DFT results

Q: What does HSE06 ΔSCF on r2SCAN+rVV10 geometries give for an N atom (bonded to 3 C, and to Al of the surface) of intact adsorbed NMe3 on clean α-Al2O3(0001) (coverage = 0.73/nm2) (remark: not checked against measurements)?
A: The core-level N 1s binding-energy shift (relative to N bonded to 3 C in gaseous NMe3) is 1.30 eV.

Q: What does HSE06 ΔSCF on r2SCAN+rVV10 geometries give for an N atom (in a molecule with no bond to the surface; bonded to C and N; accepting an H bond from O) of intact adsorbed 1,2,4-triazole on amorphous SiO2 surface at a coverage of 4.1 OH per nm² (coverage = 0.69/nm2) (remark: not checked against measurements; one small patch, and a learned potential made the glass; the surface is metastable, as it has a lower form)?
A: The core-level N 1s binding-energy shift (relative to N bonded to C and N in gaseous triazole) is 0.16 eV.

Task: estimate the HSE06 ΔSCF on r2SCAN+rVV10 geometries result for an N atom (in C6H18HfN3; bonded to 2 C and Hf; one of 3 alike) of the adsorbed product of the step N-H* + Hf(NMe2)4 → N-Hf(NMe2)3* + HNMe2 on AlN(10-10) fully covered with Al-NH2 and N-H groups (one NH2 per top Al, one H per top N) (coverage = 1.08/nm2) (remark: not checked against measurements; the product may have lower forms).
Answer: core-level shift (CLS) of N 1s referenced to the N atom with 2 C and one Hf as nearest neighbors in an isolated Hf(NMe2)4 molecule -1.59 eV

Q: What does RPBE ΔSCF on r2SCAN+rVV10 geometries give for an N atom (bonded to 2 H and N, and to Cu of the surface; one of 2 alike) of intact adsorbed N2H4 on pristine Cu(111) (coverage = 1.14/nm2) (remark: not checked against measurements)?
A: The N 1s core-level shift (CLS) referenced to N with 2 H and one N as neighbors in the free N2H4 molecule, with the surface's pre-adsorption work function added is -0.43 eV.

Q: What does HSE06 ΔSCF on r2SCAN+rVV10 geometries give for an N atom (bonded to 2 C and Si, and to Hf of the surface) of intact adsorbed trimethyl(pyrrolidino)silane on amorphous HfO2 surface at a coverage of 6.7 OH per nm² (coverage = 0.84/nm2) (remark: not checked against measurements; one small patch, and a learned potential made the glass)?
A: The core-level N 1s binding-energy shift (relative to N bonded to 2 C and Si in gaseous SiMe3(NC4H8)) is -0.07 eV.

Q: What does RPBE ΔSCF on r2SCAN+rVV10 geometries give for an N atom (bonded to 3 Ru of the surface) of adsorbed atomic N on 1 ML H(fcc)/Ru(0001) (coverage = 0.99/nm2) (remark: not checked against measurements; at best metastable, as a reacted form is lower; a bond of the surface opens)?
A: The E_B(N 1s) + Φ(adsorbate-free surface) − E_B(N 1s of N bonded to 3 H in gas-phase NH3) is -4.08 eV.

Task: estimate the r2SCAN ΔSCF on r2SCAN+rVV10 geometries result for an N atom (in Cl3H3MoN2; bonded to H, N and Mo) of the adsorbed product of the step N-MoCl4* + N2H4 → N-MoCl3(NHNH2)* + HCl (earlier: MoCl5 binds at N-H and loses Cl as HCl) on (0001) face of beta-Si3N4 bearing 6.0 NH2 and 6.0 NH species per square nanometre (coverage = 0.67/nm2) (remark: not checked against measurements; the product may have lower forms).
Answer: BE(N 1s) − BE(N 1s, N bonded to 2 H and N in N2H4 gas) -3.76 eV, N 1s BE shift due to initial-state effects (ref. N bound to 2 H and N in N2H4 vapour) -0.75 eV and N 1s BE shift due to final-state effects (ref. N bound to 2 H and N in N2H4 vapour) -3.01 eV

Q: What does RPBE ΔSCF on r2SCAN+rVV10 geometries give for an N atom (bonded to 3 H, and to Ti of the surface) of intact adsorbed NH3 on pristine (001) facet of C54-type TiSi2 (coverage = 0.64/nm2) (remark: not checked against measurements; the thin slab distorts; the surface is metastable, as it has a lower form)?
A: The E_B(N 1s) + Φ(adsorbate-free surface) − E_B(N 1s of N bonded to 3 H in gas-phase NH3) is -1.23 eV.

Q: What does PBEsol ΔSCF on r2SCAN+rVV10 geometries give for an N atom (in C6H18N3Sn; bonded to 2 C and Sn) of the adsorbed product of the step O-H* + Sn(NMe2)4 → O-Sn(NMe2)3* + HNMe2 on hydroxylated wurtzite ZnO(0001) (5.6 bridging OH/nm²) (coverage = 0.92/nm2) (remark: not checked against measurements; the slab has an unscreened polarization field; the product may have lower forms)?
A: The N 1s core-electron binding energy shift (ΔCEBE) relative to N attached to 2 C and one Sn in gaseous Sn(N(CH3)2)4 is -2.27 eV.

Q: What does r2SCAN ΔSCF on HSE06 geometries give for an N atom (bonded to 3 Si at 1.68 to 1.75 Å; 3.9 Å into the amorphous Si3N4 from the interface) in a stack of amorphous Al2O3 on amorphous Si3N4 (remark: atoms' shifts narrowly missed their lab check; one small model of the interface)?
A: The N 1s BE shift (reference: mean peak position inside the amorphous Si3N4 film) is 0.12 eV.

Q: What does HSE06 ΔSCF on r2SCAN geometries give for P(Ga) in wurtzite gallium mononitride (charge +2, atom: N with 1 P at 1.69 Å and 3 Ga at 2.07 to 2.08 Å, 1.7 Å from the defect) (remark: such values missed their lab check)?
A: The change in nitrogen 1s binding energy from its perfect-crystal value is 1.83 eV.

Q: What does PBEsol ΔSCF on r2SCAN geometries give for the N(i)–N(i) pair in 4H-carborundum (4H polytype, charge 0, on the C site with 4 Si at 1.89 Å, atom: N with 2 C at 1.46 to 1.53 Å and 1 Si at 1.65 Å, part of the defect) (remark: such values missed their lab check)?
A: The N 1s core-level binding energy shift relative to substitutional N on the C site in charge state +1 is -1.28 eV.

Q: What does RPBE ΔSCF on r2SCAN+rVV10 geometries give for an N atom (bonded to H and 2 C, and to Mo of the surface) of intact adsorbed pyrrole on pristine Mo(110) (coverage = 0.89/nm2) (remark: not checked against measurements)?
A: The core-level N 1s binding-energy shift (relative to N bonded to H and 2 C in gaseous pyrrole, after adding the adsorbate-free surface's work function) is -1.83 eV.

Task: estimate the r2SCAN ΔSCF on r2SCAN+rVV10 geometries result for an N atom (bonded to N) of intact adsorbed N2 on pristine Rh(111) (coverage = 1.01/nm2) (remark: not checked against measurements).
Answer: ΔBE(N 1s) relative to N-bonded N in N2 gas, after adding the adsorbate-free surface work function Φ -5.79 eV, initial-state component of the N 1s binding-energy shift with respect to N bonded to one other N in the free N2 molecule (vacuum-referenced by adding the adsorbate-free surface's work function) 0.09 eV and final-state effect on the nitrogen 1s core-level shift from nitrogen bonded to another N atom in an isolated N2 molecule after vacuum-level alignment with the adsorbate-free surface's work function -5.88 eV

Task: estimate the r2SCAN ΔSCF on r2SCAN+rVV10 geometries result for an N atom (in C6H18N3Zr; bonded to 2 C and Zr; one of 3 alike) of the adsorbed product of the step Si-H* + Zr(NMe2)4 → Si-Zr(NMe2)3* + HNMe2 on hydrogen-passivated Si(100)-2×1 surface with a single H on every dimer atom (coverage = 0.85/nm2) (remark: not checked against measurements; the product may have lower forms).
Answer: N 1s core-level shift relative to N bonded to 2 C and Zr in gas-phase Zr(NMe2)4 0.10 eV, N 1s initial-state CLS (vs. N bonded to 2 C and Zr in gas-phase TDMAZr) 1.37 eV and final-state (screening) part of the N 1s shift (relative to N bonded to 2 C and Zr in gaseous Zr(NMe2)4) -1.27 eV

Q: What does RPBE ΔSCF on r2SCAN+rVV10 geometries give for an N atom (bonded to 2 C and Sn, and to Al of the surface; N-C 1.47 Å, N-Sn 2.24 Å, N-surface Al 2.08 Å) of intact adsorbed Sn(NMe2)4 on clean NiAl(110) surface (coverage = 1.08/nm2) (remark: not checked against measurements; partly dissociated, with a bond stretched by over 18%)?
A: The N 1s binding energy shift with respect to N bound to 2 C and one Sn in gas-phase TDMASn after adding the work function of the adsorbate-free surface is -0.05 eV.

Task: estimate the r2SCAN ΔSCF on r2SCAN+rVV10 geometries result for an N atom (bonded to 2 H, and to 2 Ta of the surface) of intact adsorbed NH2 on clean c-TaN(100) with a distorted structure (coverage = 0.65/nm2) (remark: not checked against measurements; the thin slab distorts; the surface is metastable, as it has a lower form; the slab is probably too thin, so it may be 0.4 eV off).
Answer: E_B(N 1s) + Φ(adsorbate-free surface) − E_B(N 1s of N bonded to 3 H in gas-phase NH3) -3.64 eV, initial-state (IS) shift of the N 1s core-electron binding energy from that of N attached to 3 H in gaseous NH3, corrected by adding the adsorbate-free surface's work function 0.41 eV and screening contribution to the N 1s binding energy shift with respect to N bound to 3 H in gaseous NH3, with the work function of the adsorbate-free surface added -4.05 eV

Q: What does r2SCAN ΔSCF give for N on O's site next to a vacancy of O in bixbyite In2O3 in Ia-3 (charge +1, atom: N with 4 In at 2.10 to 2.23 Å, part of the defect) (remark: such values missed their lab check)?
A: The N 1s core-level binding energy shift relative to substitutional N on the O site in charge state -1 is 1.35 eV, the initial-state component of the N 1s XPS chemical shift, referenced to nitrogen substituting for oxygen in the -1 charge state is 1.45 eV and the final-state screening term in ΔE_B(N 1s) relative to N_O(q = -1) is -0.10 eV.

Task: estimate the PBEsol ΔSCF on r2SCAN+rVV10 geometries result for an N atom (bonded to 2 C and Zr; N-C 1.43 Å, N-Zr 2.08 Å) of intact adsorbed Zr(NMe2)4 on clean RuAl(110) surface (coverage = 1.00/nm2) (remark: not checked against measurements).
Answer: N 1s core-level shift (CLS) referenced to N bonded to 2 C and Zr in a free Zr(NMe2)4 molecule, with the adsorbate-free substrate's work function added -0.01 eV

Task: estimate the r2SCAN ΔSCF on HSE06 geometries result for an N atom (bonded to 2 Si at 1.69 to 1.70 Å and 1 Ga at 1.92 Å; 1.1 Å into the amorphous Si3N4 from the interface at the metal face (0001) of Al0.25Ga0.75N) in a stack of Si3N4/Al0.25Ga0.75N system (polar Al0.25Ga0.75N orientations) (remark: atoms' shifts narrowly missed their lab check; one small model of the interface; includes this model's interface dipole).
Answer: N 1s core-electron binding energy shift (ΔCEBE), with the Al0.25Ga0.75N interior average set to zero -0.36 eV

Task: estimate the RPBE ΔSCF on r2SCAN+rVV10 geometries result for an N atom (bonded to 2 H and N, and to W of the surface; one of 2 alike) of intact adsorbed N2H4 on pristine W(110) (coverage = 0.88/nm2) (remark: not checked against measurements).
Answer: N 1s core-level shift (CLS) referenced to N with 2 H and one N as neighbors in the free N2H4 molecule, with the surface's pre-adsorption work function added -0.06 eV

Task: estimate the PBEsol ΔSCF on r2SCAN+rVV10 geometries result for an N atom (bonded to H, and to 3 Ir of the surface) of intact adsorbed NH on pristine Ir(111) (coverage = 0.98/nm2) (remark: not checked against measurements).
Answer: E_B(N 1s) + Φ(adsorbate-free surface) − E_B(N 1s of N bonded to 3 H in gas-phase NH3) -1.57 eV

Task: estimate the RPBE ΔSCF on r2SCAN+rVV10 geometries result for an N atom (in C2H6N; bonded to 2 C, and to 2 Al of the surface) of the adsorbed product of the step SiMe3* → SiMe2* + Me* (earlier: SiMe3(NMe2) dissociates at its bond to NMe2) on pristine Al(111) (coverage = 0.91/nm2) (remark: not checked against measurements; the product may have lower forms).
Answer: N 1s core-level shift vs. N bound to 2 C and Si in gas-phase DMATMS after adding the work function of the adsorbate-free surface -0.88 eV

Q: What does r2SCAN ΔSCF give for the N(As)–Si(Ga) pair in zincblende gallium monoarsenide in F-43m, cubic (charge -1, atom: N with 1 Si at 1.72 Å and 2 Ga at 1.96 to 1.97 Å, part of the defect) (remark: such values missed their lab check; one k-point can split like atoms by about 0.3 eV)?
A: The N 1s core-level binding energy shift relative to substitutional N on the As site in charge state 0 is -1.14 eV, the initial-state component of the N 1s XPS chemical shift, referenced to nitrogen substituting for arsenic in the 0 charge state is -1.48 eV and the final-state screening term in ΔE_B(N 1s) relative to N_As(q = 0) is 0.34 eV.